DFT results

crystal & system & functional & remark & result \\
\hline
diamond (Fd-3m) with Sb on 0.781% of the C sites (1.4×10²¹ cm⁻³) & periodic array of neutral dopants, at the undoped r2SCAN lattice, no spin-orbit coupling & TASK on r2SCAN geometries & the same calculation in HSE06 missed its lab check & electron effective mass from the plasma frequency (undoped host, rigid bands, same n) 0.386 m_0; ħω_p (unscreened, undoped host in the RBA, equal electron density) 2.22 eV \\
cubic SrTiO3 (Pm-3m) with Y on 12.5% of the Sr sites (2.1×10²¹ cm⁻³) & periodic array of neutral dopants, at the undoped r2SCAN lattice, no spin-orbit coupling & TASK on r2SCAN geometries & the same calculation in HSE06 missed its lab check; forms that distort the whole host were lower & electron effective mass from the plasma frequency (undoped host, rigid bands, same n) 0.803 m_0; ħω_p (unscreened, undoped host in the RBA, equal electron density) 1.90 eV \\
MoS$_{2}$ (2H polytype, P63/mmc) containing 5.8×10²⁰ P atoms per cm³ on 1.56% of its S lattice sites & bulk layered crystal, periodic array of neutral dopants, at the undoped r2SCAN+rVV10 lattice, no spin-orbit coupling & TASK on r2SCAN+rVV10 geometries & the same calculation in HSE06 missed its lab check & rigid-band optical mass of the undoped host at the same hole density 0.811 m_0; unscreened ħω_p (undoped host, rigid bands, same hole concentration) 0.990 eV \\
antimony-doped diamond (Fd-3m, 1.56% of C sites substituted, 2.8×10²¹ cm⁻³) & periodic array of neutral dopants, at the undoped r2SCAN lattice, no spin-orbit coupling & HSE06 on r2SCAN geometries & this method missed its lab check & electron effective mass from the plasma frequency (undoped host, rigid bands, same n) 0.425 m_0; ħω_p (unscreened, undoped host in the RBA, equal electron density) 3.00 eV \\
heavily cadmium-doped AlP (F-43m, 1.5×10²¹ dopant atoms/cm³ on 6.25% of the aluminum sites) & periodic array of neutral dopants, at the undoped r2SCAN lattice, no spin-orbit coupling & TASK on r2SCAN geometries & the same calculation in HSE06 missed its lab check & rigid-band optical mass of the undoped host at the same hole density 0.653 m_0; unscreened ħω_p (undoped host, rigid bands, same hole concentration) 1.79 eV \\
heavily germanium-doped BP (F-43m, 1.3×10²¹ dopant atoms/cm³ on 3.12% of the boron sites) & periodic array of neutral dopants, at the undoped r2SCAN lattice, no spin-orbit coupling & r2SCAN & the same calculation in HSE06 missed its lab check & electron effective mass from the plasma frequency (undoped host, rigid bands, same n) 0.414 m_0; ħω_p (unscreened, undoped host in the RBA, equal electron density) 2.11 eV \\
3C-SiC (F-43m) with Se on 1.56% of the C sites (7.6×10²⁰ cm⁻³) & periodic array of neutral dopants, at the undoped r2SCAN lattice, no spin-orbit coupling & TASK on r2SCAN geometries & the same calculation in HSE06 missed its lab check & electron effective mass from the plasma frequency (undoped host, rigid bands, same n) 0.348 m_0; ħω_p (unscreened, undoped host in the RBA, equal electron density) 2.45 eV \\
heavily magnesium-doped AlP (F-43m, 1.5×10²¹ dopant atoms/cm³ on 6.25% of the aluminum sites) & periodic array of neutral dopants, at the undoped r2SCAN lattice, no spin-orbit coupling & HSE06 on r2SCAN geometries & this method missed its lab check & rigid-band optical mass of the undoped host at the same hole density 0.638 m_0; unscreened ħω_p (undoped host, rigid bands, same hole concentration) 1.81 eV \\
heavily Bi-doped Si$_{3}$Ge (P-4m2) with 3.12% substitution on the Ge sublattice (3.8×10²⁰ cm⁻³) & ordered alloy, periodic array of neutral dopants, at the undoped r2SCAN lattice, no spin-orbit coupling & r2SCAN & the same calculation in HSE06 missed its lab check; the sampled k-points may miss some valleys & optical effective mass for the same electron doping modelled by a uniform neutralising background instead of dopants 0.432 m_0; unscreened free-carrier plasma energy of the undoped crystal with as many electrons and a uniform neutralising background 1.10 eV \\
MoSe$_{2}$ (2H polytype, P63/mmc) containing 6.7×10²⁰ Hf atoms per cm³ on 4.17% of its Mo lattice sites & bulk layered crystal, periodic array of neutral dopants, at the undoped r2SCAN+rVV10 lattice, no spin-orbit coupling & r2SCAN on r2SCAN+rVV10 geometries & the same calculation in HSE06 missed its lab check; the sampled k-points may miss some valleys & optical effective mass of the undoped host with the same number of holes in a jellium background 1.01 m_0; unscreened free-carrier plasma energy of the dopant-free host under p-type jellium doping to the same carrier concentration 1.36 eV \\
anatase TiO$_{2}$ (I41/amd) doped with W on 3.12% of the Ti sites (9.1×10²⁰ cm⁻³) & periodic array of neutral dopants, at the undoped r2SCAN lattice, no spin-orbit coupling & r2SCAN & the same calculation in HSE06 missed its lab check & electron effective mass from the plasma frequency (undoped host, rigid bands, same n) 1.11 m_0; ħω_p (unscreened, undoped host in the RBA, equal electron density) 1.51 eV \\
GaP (F-43m) at a substitutional Sn doping level of 7.7×10²⁰ cm⁻³ (Ga-site dopant fraction x = 3.12%) & periodic array of neutral dopants, at the undoped r2SCAN lattice, no spin-orbit coupling & LAK on r2SCAN geometries & the same calculation in HSE06 missed its lab check & electron effective mass from the plasma frequency (undoped host, rigid bands, same n) 0.443 m_0; ħω_p (unscreened, undoped host in the RBA, equal electron density) 1.55 eV \\
heavily germanium-doped AlAs (F-43m, 1.4×10²¹ dopant atoms/cm³ on 6.25% of the arsenic sites) & periodic array of neutral dopants, at the undoped r2SCAN lattice, no spin-orbit coupling & TASK on r2SCAN geometries & the same calculation in HSE06 missed its lab check & rigid-band optical mass of the undoped host at the same hole density 0.575 m_0; unscreened ħω_p (undoped host, rigid bands, same hole concentration) 1.81 eV \\
heavily Cd-doped InAlP$_{2}$ (P-4m2) with 3.12% substitution on the Al sublattice (3.4×10²⁰ cm⁻³) & ordered alloy, periodic array of neutral dopants, at the undoped r2SCAN lattice, no spin-orbit coupling & TASK on r2SCAN geometries & the same calculation in HSE06 missed its lab check & rigid-band optical mass of the undoped host at the same hole density 0.580 m_0; unscreened ħω_p (undoped host, rigid bands, same hole concentration) 0.899 eV \\